DFT results

CeOsSi3 [I4mm] / optPBE-vdW / average volume per atom: 18.0 Å^3/atom
ordered Hg0.75Zn0.25Se0.5Te0.5 [Pmm2] / HSE06 / calculated direct gap E_g,dir: 0.297 eV
NiCoZrHf [Amm2], (001) in-plane biaxial strain of +2%, no out-of-plane cell relaxation / r2SCAN (remark: without LO-TO splitting) / maximum zone-center phonon frequency (no LO-TO splitting): 203 cm⁻¹
GaTi3B4 [Pmmm] / PBEsol / average volume per atom: 10.0 Å^3/atom
AlW [P4/mmm], constrained to the TiAl lattice / HSE06 (remark: without LO-TO splitting) / maximum zone-center phonon frequency (no LO-TO splitting): 333 cm⁻¹
AlVO4 [F-43m], at 4.5 GPa / MACE-MPA-0 (machine-learned potential) / average volume per atom: 20.9 Å^3/atom
PbMnSc [P63/mmc] / LDA (VWN) / electronic density of states near the Fermi level (within about 0.4 eV): 0.948 states/eV per atom / degree of spin polarisation around E_F: -46.32 % / largest atomic spin magnetic moment: 2.919 μB
RhMoZr2 [Fm-3m] / r2SCAN+rVV10+SOC / electronic density of states near the Fermi level (within about 0.2 eV): 0.752 states/eV per atom / mean carrier speed at the Fermi energy: 4.229 10⁵ m/s
CdSn4Te5 [I4], constrained to the Sn4GeTe5 lattice / PET-OMat-S (machine-learned potential) (remark: without LO-TO splitting) / maximum zone-center phonon frequency (no LO-TO splitting): 103 cm⁻¹
Ca4SeSF4 [Cmmm] / PBEsol / average volume per atom: 16.6 Å^3/atom
AgCs2PBr6 [Fm-3m] / LDA / hole effective mass (harmonic mean over directions): 0.372 m_0
ordered Cd0.75Hg0.25S0.25Te0.75 [P3m1] / LDA (remark: doubtful: it includes the strain energy of another functional's geometry) / formation energy from the elements: -0.31 eV/atom